crystal  system  theory  remark  result
otherwise H-covered Si(001)-2×1 with rebonded SB steps  reaction SiH3Cl(g) → SiH2Cl* + H* (dissociative adsorption) at two neighbouring rebonded atoms at a step's foot (bare Si and bare Si), 4.73 nm² cell  transition-state theory on rev-vdW-DF2//r2SCAN+rVV10  r2SCAN+rVV10 missed its lab check on barriers; a barrierless path may exist  log10(rate/s⁻¹) per free site from the gas at 1 Torr, 1000 °C 4.5
trimethylsilylated α-cristobalite SiO2(101) with 2.4 OSiMe3 and 2.4 OH per nm²  etch step (*O)Si(CH3)3 + HCl(g) → (*O)SiCl(CH3)2 + CH4(g) (HCl replacing CH3), simulation cell with a 1.63 nm² cross-section parallel to the surface  transition-state theory on rev-vdW-DF2//r2SCAN+rVV10  r2SCAN+rVV10 missed its lab check on barriers  log10(rate/s⁻¹) per free site, from the gas at 1 Torr and 25 °C -20.6; log10(rate/s⁻¹) per free site, from the gas at 1 Torr and 250 °C -10.8; log10(rate/s⁻¹) per free site, from the gas at 1 Torr and 600 °C -5.5; log10 k (k in s⁻¹) at 25 °C, starting from the adsorbed state -17.8; log10 k (k in s⁻¹) at 250 °C, starting from the adsorbed state -5.0; log10 k (k in s⁻¹) at 600 °C, starting from the adsorbed state 1.8